Computed values

formula, system, functional, remark, layer-resolved out-of-plane cation–anion polar shift (cation layer 1) [angstrom], layer-resolved out-of-plane cation–anion polar shift (cation layer 2) [angstrom], layer-resolved out-of-plane cation–anion polar shift (cation layer 3) [angstrom], layer-resolved out-of-plane cation–anion polar shift (cation layer 4) [angstrom], layer-resolved out-of-plane cation–anion polar shift (cation layer 5) [angstrom], layer-resolved out-of-plane cation–anion polar shift (cation layer 6) [angstrom]
a shorted capacitor of polar (Pca21) Hf0.5Zr0.5O2 (001) between Ti-ended TiN(111) electrodes, "8 cation planes thick, ordered alloy, rock-salt TiN strained to fit the film, abrupt single-domain model, polarization counted from cubic fluorite, with 1 O added for each outermost cation at its top interface, polarized away from the top interface, planes counted from the interface that the polarization points away from", r²SCAN+rVV10, not checked against measurements; the film became distorted at an interface, 0.26, 0.22, 0.24, 0.24, 0.24, 0.24
SrIrO₃/t-BaTiO₃ (P4mm)/SrIrO₃ (001) junction with SrO-terminated electrodes at zero bias (short circuit), "17 cation planes thick, ending in TiO2, cubic perovskite SrIrO3 strained to fit the film, abrupt single-domain model, planes counted from the interface that the polarization points away from", r²SCAN+rVV10, not checked against measurements, 0.11, 0.09, 0.10, 0.09, 0.10, 0.08
a shorted capacitor of wurtzite GaN (0001) between Pt(111) electrodes, "8 cation planes thick, fcc Pt strained to fit the film, abrupt single-domain model, planes counted from the interface that the polarization points away from", r²SCAN+rVV10, not checked against measurements, 0.59, 0.64, 0.64, 0.64, 0.64, 0.64
short-circuited W(110)/Hf₀.₅Zr₀.₅O₂(001)/W(110) capacitor with a polar Pca2_1 film, "8 cation planes thick, ordered alloy, bcc W strained to fit the film, abrupt single-domain model, polarization counted from cubic fluorite, with Ta in place of all the outermost cations and 1/2 O added for each outermost cation at its top interface, polarized away from the top interface, planes counted from the interface that the polarization points away from", r²SCAN+rVV10, not checked against measurements, -0.09, 0.26, 0.28, 0.29, 0.29, 0.30
"short-circuited Pt/o-HfO₂/Pt heterostructure (polar Pca2_1 phase, all layers (111)-oriented)", "6 cation planes thick, fcc Pt strained to fit the film, abrupt single-domain model, polarization counted from cubic fluorite, planes counted from the interface that the polarization points away from", r²SCAN+rVV10, not checked against measurements; an electrode reconstructed, 0.14, 0.17, 0.17, 0.17, 0.17, 0.23
SrRuO₃/t-PbTiO₃ (P4mm)/SrRuO₃ (001) junction with SrO-terminated electrodes at zero bias (short circuit), "17 cation planes thick, ending in TiO2, cubic perovskite SrRuO3 strained to fit the film, abrupt single-domain model, with Zr in place of all the outermost cations at its top interface, polarized away from the top interface, planes counted from the interface that the polarization points away from", r²SCAN+rVV10, not checked against measurements, 0.50, 0.32, 0.22, 0.32, 0.24, 0.31
short-circuited Ru(0001)/Hf₀.₅Zr₀.₅O₂(111)/Ru(0001) capacitor with a polar Pca2_1 film, "6 cation planes thick, ordered alloy, hcp Ru strained to fit the film, abrupt single-domain model, polarization counted from cubic fluorite, with 1/2 N added for each outermost cation at its top interface, polarized toward the top interface, planes counted from the interface that the polarization points away from", r²SCAN+rVV10, not checked against measurements, 0.17, 0.19, 0.19, 0.19, 0.19, 0.23
a shorted capacitor of tetragonal (P4mm) PbTiO3 (001) between Pt(001) electrodes, "16 cation planes thick, ending in TiO2 below and PbO above, fcc Pt strained to fit the film, abrupt single-domain model, polarized away from the top interface, planes counted from the interface that the polarization points away from", r²SCAN+rVV10, not checked against measurements, 0.41, 0.25, 0.34, 0.27, 0.34, 0.27
"short-circuited metal-insulator-metal stack (metal: Pt(111), insulator: wurtzite Al₀.₆₇Sc₀.₃₃N(0001))", "8 cation planes thick, ordered alloy with zigzag chains of the rarer cation, fcc Pt strained to fit the film, abrupt single-domain model, with Si in place of all the outermost cations at its top interface, polarized toward the top interface, planes counted from the interface that the polarization points away from", r²SCAN+rVV10, not checked against measurements; an electrode reconstructed, 0.44, 0.52, 0.52, 0.52, 0.51, 0.51
hexagonal wurtzite GaN(0001) slab between the Hf-terminated (111) surfaces of two HfN electrodes shorted together, "8 cation planes thick, rock-salt HfN strained to fit the film, single domain, planes counted from the interface that the polarization points away from", r²SCAN+rVV10, not checked against measurements; an interface reacted, 2.07, 0.60, 0.62, 0.62, 0.62, 0.62
"short-circuited ZrB₂/wz-Al₀.₆₇Sc₀.₃₃N/ZrB₂ heterostructure (B-terminated electrodes, all layers (0001)-oriented)", "8 cation planes thick, ordered alloy with zigzag chains of the rarer cation, AlB2-type ZrB2 strained to fit the film, abrupt single-domain model, planes counted from the interface that the polarization points away from", r²SCAN+rVV10, not checked against measurements, 0.46, 0.55, 0.55, 0.54, 0.54, 0.54
short-circuited NiSi₂(110)/wurtzite AlN(0001)/NiSi₂(110) capacitor, "8 cation planes thick, fluorite-type NiSi2 strained to fit the film, abrupt single-domain model, planes counted from the interface that the polarization points away from", r²SCAN+rVV10, not checked against measurements; an electrode reconstructed, 0.58, 0.60, 0.60, 0.60, 0.60, 0.60
hexagonal wurtzite Al₀.₆₇Sc₀.₃₃N(0001) slab between the Ti-terminated (111) surfaces of two TiN electrodes shorted together, "8 cation planes thick, ordered alloy with zigzag chains of the rarer cation, at -1% biaxial strain, rock-salt TiN strained to fit the film, abrupt single-domain model, planes counted from the interface that the polarization points away from", r²SCAN+rVV10, not checked against measurements; the electrode is strained by up to 6.5%, 0.66, 0.55, 0.56, 0.57, 0.57, 0.57
a shorted capacitor of tetragonal (P4mm) KNbO3 (001) between Co-ended CoAl(001) electrodes, "17 cation planes thick, ending in KO, CsCl-type CoAl strained to fit the film, abrupt single-domain model, planes counted from the interface that the polarization points away from", r²SCAN+rVV10, not checked against measurements, 0.34, 0.07, 0.09, 0.11, 0.07, 0.11
short-circuited capacitor of tetragonal P4mm BaTiO₃(001) with Co-terminated CoAl(001) electrodes, "17 cation-containing layers counted from one interface to the other in the polarization direction, TiO₂ facing the electrodes, CoAl of CsCl type strained into registry with the film, atomically abrupt, monodomain", r²SCAN+rVV10, not checked against measurements, 0.09, 0.08, 0.12, 0.10, 0.12, 0.10
metal-ferroelectric-metal stack of (001)-oriented P4mm PbTiO₃ and Ag(001) electrodes at zero bias, "17 cation planes thick, ending in PbO, fcc Ag strained to fit the film, abrupt single-domain model, planes counted from the interface that the polarization points away from", r²SCAN+rVV10, not checked against measurements; the electrode is strained by up to 5.0%, 0.32, 0.17, 0.31, 0.22, 0.29, 0.23
a shorted capacitor of wurtzite Zn0.67Mg0.33O (0001) between Ti-ended TiN(111) electrodes, "8 cation planes thick, ordered alloy with zigzag chains of the rarer cation, rock-salt TiN strained to fit the film, single domain, planes counted from the interface that the polarization points away from", r²SCAN+rVV10, not checked against measurements; the electrode is strained by up to 6.1%; an interface reacted, 1.08, 0.71, 0.66, 0.64, 0.63, 0.63
zero-bias (short-circuit) wurtzite AlN(0001) capacitor with two IrO₂-terminated SrIrO₃(001) contacts, "8 cation planes thick, cubic perovskite SrIrO3 strained to fit the film, single domain, planes counted from the interface that the polarization points away from", r²SCAN+rVV10, not checked against measurements; an electrode reconstructed; an interface reacted, 1.23, 0.58, 0.58, 0.58, 0.58, 0.58
metal-ferroelectric-metal stack of (001)-oriented P4mm PbTiO₃ and V(001) electrodes at zero bias, "17 cation planes thick, ending in TiO2, bcc V strained to fit the film, abrupt single-domain model, planes counted from the interface that the polarization points away from", r²SCAN+rVV10, not checked against measurements; the electrode is strained by up to 7.9%, 0.42, 0.49, 0.35, 0.49, 0.35, 0.48
"short-circuited metal-insulator-metal stack (metal: Pt(111), insulator: wurtzite Al₀.₈₆Sc₀.₁₄N(0001))", "8-cation-layer monodomain film, minority cations ordered in zigzag chains, sharp interfaces, fcc Pt electrodes strained to the film lattice, layer index increasing in the direction of the polarization", r²SCAN+rVV10, not checked against measurements, 0.48, 0.56, 0.56, 0.56, 0.56, 0.56
"short-circuited Ni/o-ZrO₂/Ni heterostructure (polar Pca2_1 phase, all layers (111)-oriented)", "6 cation planes thick, fcc Ni strained to fit the film, abrupt single-domain model, polarization counted from cubic fluorite, planes counted from the interface that the polarization points away from", r²SCAN+rVV10, not checked against measurements, 0.16, 0.17, 0.18, 0.17, 0.18, 0.20
"short-circuited metal-insulator-metal stack (metal: W(111), insulator: wurtzite AlN(0001))", "8 cation planes thick, bcc W strained to fit the film, abrupt single-domain model, planes counted from the interface that the polarization points away from", r²SCAN+rVV10, not checked against measurements, 0.58, 0.58, 0.58, 0.58, 0.58, 0.58
"short-circuited metal-insulator-metal stack (metal: Pd(111), insulator: wurtzite AlN(0001))", "single-domain slab with 8 cation planes, fcc palladium strained to fit it, atomically abrupt interfaces, plane 1 at the tail end of the polarization vector", r²SCAN+rVV10, not checked against measurements, 0.52, 0.58, 0.58, 0.58, 0.58, 0.58
shorted capacitor of wurtzite Al0.67Sc0.33N (0001) on Pt(111) and under Al(111), "8 cation planes thick, ordered alloy with zigzag chains of the rarer cation, fcc Pt and fcc Al strained to fit the film, abrupt single-domain model, polarized away from the top interface, planes counted from the interface that the polarization points away from", r²SCAN+rVV10, not checked against measurements; an electrode reconstructed, 0.52, 0.54, 0.55, 0.54, 0.54, 0.54
"short-circuited metal-insulator-metal stack (metal: Rh(111), insulator: wurtzite GaN(0001))", "single-domain slab with 8 cation planes, fcc rhodium strained to fit it, atomically abrupt interfaces, plane 1 at the tail end of the polarization vector", r²SCAN+rVV10, not checked against measurements, 0.62, 0.64, 0.64, 0.64, 0.64, 0.64
"short-circuited ZrB₂/wz-Al₀.₇₅Sc₀.₂₅N/ZrB₂ heterostructure (Zr-terminated electrodes, all layers (0001)-oriented)", "8 cation planes thick, ordered alloy with zigzag chains of the rarer cation, AlB2-type ZrB2 strained to fit the film, abrupt single-domain model, planes counted from the interface that the polarization points away from", r²SCAN+rVV10, not checked against measurements, 0.68, 0.59, 0.59, 0.59, 0.59, 0.60
a shorted capacitor of wurtzite AlN (0001) between Nb(110) electrodes, "8 cation planes thick, bcc Nb strained to fit the film, abrupt single-domain model, planes counted from the interface that the polarization points away from", r²SCAN+rVV10, not checked against measurements, 0.60, 0.59, 0.60, 0.60, 0.59, 0.59
a shorted capacitor of wurtzite Al0.67Sc0.33N (0001) between N-ended VN(111) electrodes, "8 cation planes thick, ordered alloy with zigzag chains of the rarer cation, rock-salt VN strained to fit the film, abrupt single-domain model, planes counted from the interface that the polarization points away from", r²SCAN+rVV10, not checked against measurements; an electrode reconstructed, 0.39, 0.50, 0.50, 0.50, 0.50, 0.48
"short-circuited metal-insulator-metal stack (metal: Mo(110), insulator: wurtzite Al₀.₆₇Sc₀.₃₃N(0001))", "8 cation planes thick, ordered alloy with zigzag chains of the rarer cation, bcc Mo strained to fit the film, abrupt single-domain model, with 1 N added for each outermost cation at its top interface, polarized toward the top interface, planes counted from the interface that the polarization points away from", r²SCAN+rVV10, not checked against measurements, 0.56, 0.53, 0.53, 0.54, 0.54, 0.53